Calculated properties

Within r2SCAN, Na$_{3}$BaLaO$_{4}$ (P2$_{1}$/m) is found to have a crystallographic density D$_{x}$ of 4.39 g/cm^3 and an E$_{coh}$ of 4.60 eV per atom. Within r2SCAN, NaLi$_{2}$BaH$_{5}$ (P4/mmm) is found to have a cell volume per atom of 12 A^3/atom. CoNiSb (Cmcm) was studied in r2SCAN, where its total magnetic moment per atom equals 0.0 μ_B/atom. Si: the Si(001) surface with 3 O and 1 H added, structure c69aaf was studied in PBEsol, where its relative energy (starting structure = 0) equals -0.05 eV.